Calculated properties

| Crystal | Symmetry | Case | Theory | Remark | Result |
|---|---|---|---|---|---|
| Hf5Si4 | P41212 | Ta substituting for Hf (6-fold site), 1 in 20 | r²SCAN | - | a-axis lattice constant 7.016 Å; c 12.82 Å; average nearest-neighbor distance at the 6-coordinate dopant site 2.625 Å; change in average atomic volume -0.756 % |
| MgNi2Si2 | I4/mmm | - | r2SCAN+rVV10 | - | density of electronic states g(E) within roughly 0.2 eV on either side of the Fermi level 0.485 states/eV per atom |
| cubic potassium hexachloromanganate(IV) | Fm3̄m | Se atom occupying a Cl lattice site (SeCl), on 1 of 24 sublattice sites | GGA-PBEsol | - | substitutional energy 2.37 eV |
| hexagonal MnCoGe | P6̄2m | (101̄0) slab, 21.0 Å thick | GGA-PBEsol | - | theoretical band gap Eg 0.00 eV |
| IrAu8 | I4/mmm | (110) surface, 6.1 Å film | HSE | - | density of electronic states g(E) within roughly 0.2 eV on either side of the Fermi level 0.373 states/eV per atom |
| Cs5AuBr4 | I4/mmm | (100) surface, 10.2 Å film | HSE | - | electron affinity 1.38 eV |
| tetragonal ZrHf₂Ta₂Co | I4̄m2 | - | GAM | doubtful | largest local spin magnetic moment μ_spin 0.944 Bohr magnetons |
| Na2InBiI6 | R3 | neutral In-on-Na antisite (site 1 of 2), 40-atom cell | r²SCAN | - | avg. 1NN radial relaxation around the defect (+ outward, − inward) 0.210 Å; largest displacement magnitude among host-lattice atoms 0.341 Å |
| hexagonal LaPdCd | P6̄2m | (101̄0) slab, 6.6 Å thick | r²SCAN | - | workfunction 2.87 eV |
| tetragonal Fr₃LuF₆ | I4/m | neutral Lu self-interstitial (Luᵢ), simulation box of 30 atoms | HSE | - | theoretical widest band gap in the vicinity of the Fermi level 5.652 eV; theoretical electronic gap between occupied and empty levels 0.000 eV |
| γ-titanium aluminide | - | In atom occupying a Ti lattice site (InTi), on 1 of 16 sublattice sites | HSE | doubtful: it includes the strain energy of another functional's geometry | substitutional energy 0.99 eV |
| M'-LuTaO4 | P2/c | In substituting for Lu, 1 in 4 | r²SCAN | - | theoretical widest band gap in the vicinity of the Fermi level 4.433 eV; theoretical electronic gap between occupied and empty levels 4.433 eV |